Task: estimate the r²SCAN result for YPt2Au3 [Imm2] (remark: 35% if the elements aren't told apart).
Answer: percentage area of the main crystallographic form in the equilibrium habit 29 %

Task: estimate the HSE06 (on a learned potential's structures, which DFT didn't relax again where its forces were small, with any size correction from that potential's own relaxations, and in HSE06's lattice) result for Y3Sc2Ga3O12 garnet.
Answer: copper interstitial migration energy along the most favorable pathway (HSE06) 0.643 eV

Q: What does HSE give for ordered Bi2Te2.5S0.5 [Cm]?
A: The calculated direct band gap is 0.86 eV.

Q: What does the study of adsorption in HSE06+D4 (starting from r²SCAN's structures) give for Ba4ZrO6 (001) [I4/mmm]?
A: The E_ads(F) from HSE06+D4 is 0.41 eV.

Q: What does r²SCANh give for MgIn2Te4 [I-4]?
A: The calculated energy gap is 2.22 eV.

Task: estimate the DFT-LDA result for the (10-14) surface of CaHf(BO3)2 [R-3].
Answer: E_surf 1.04 J/m^2

Task: estimate the r²SCAN result for TaNiB [Cmcm].
Answer: V/N 11.0 Å3/atom

Q: What does r²SCAN give for MgPdAl6 [P4/mmm]?
A: The V/N is 18.6 Å3/atom.

Q: What does r²SCAN give for DyHf4Ru5 [P4/mmm]?
A: The crystallographic density D_x is 13.23 g/cm^3, the energy relative to the most stable decomposition products is -6 meV atom⁻¹ and the DOS at E_F is 0.23 per eV per atom.

Task: estimate the r²SCAN+rVV10 result for MgGa2SnAs4 [I-4].
Answer: K_0 64 GPa

Q: What does DFT-LDA give for Na6PdSn2 [R-3m]?
A: The net magnetic moment μ is 0.00 μB/atom.

Q: What does r²SCAN give for the (10-10) surface of NiAs-type TiSb [P63/mmc] (remark: on (10−10), next to Ti)?
A: The ΔE‡_diss(H2*, r²SCAN) is 0.07 eV, the E_ads(dissociated H2, adjacent fragments, r2SCAN) is -0.43 eV and the DFT-r2SCAN transition-state energy for bond cleavage in H2 is -0.31 eV.

Task: estimate the r²SCAN result for Zn32Ta15NbO72 [P3].
Answer: V/N 10.9 Å3/atom

Task: estimate the r²SCAN result for Ta8Ag [I4/mmm].
Answer: heat of formation 0.08 eV atom⁻¹

Q: What does r²SCAN+U+rVV10 give for LiMo2O4 [Imma]?
A: The crystallographic density D_x is 5.32 g/cm^3 and the energy relative to the most stable decomposition products is 45 meV atom⁻¹.

Q: What does r²SCANh give for Ag6SiO4(SO4) [I4_1/amd]?
A: The net magnetic moment μ is 0.00 μB/atom.

Q: What does G0W0 with the Wannier-Mott model (from r²SCAN) give for antifluorite Mg2C (remark: with the binding by the Wannier-Mott model)?
A: The lowest zero-momentum exciton energy E_X (G0W0/BSE) is 2.46 eV.

Task: estimate the r²SCAN result for ordered Hf0.8Ti0.2N [C2/m].
Answer: shear elastic modulus 166 GPa and Young's modulus E 413 GPa

Q: What does RPBE give for the (0001) surface of PdTe2 [P-3m1] (remark: on (0001), next to Te)?
A: The RPBE activation energy for O2 dissociation from the gas phase is 0.70 eV, the E_TS for O2 dissociation in RPBE is 0.70 eV and the RPBE dissociative adsorption energy of O2 (adjacent fragments) is -0.32 eV.

Q: What does GGA-PBEsol give for Ti3B2 (310) [P4/mbm]?
A: The electron work function is 3.96 eV.

Q: What does r²SCAN give for Sr3Cu2Ge3 [Pnma] (elements: metals)?
A: The lowest antisite pair formation energy is 0.38 eV.

Task: estimate the r²SCAN, with faces that a learned potential relaxed and DFT didn't result for Ni2VTe3 [P2_1/m].
Answer: E_f (5 nm NP, from slabs relaxed by MLIP, not DFT) -0.250 eV atom⁻¹

Task: estimate the r²SCAN+D4 result for SbS [Pbcn].
Answer: energy per unit area required to peel a layer from the bulk 26.1 meV/Å^2 and exfoliation energy per unit area without the van der Waals term 13.44 meV/Å^2

Q: What does r²SCAN give for Sr2Ni9Ga [Cmmm]?
A: The V/N is 14.4 Å3/atom.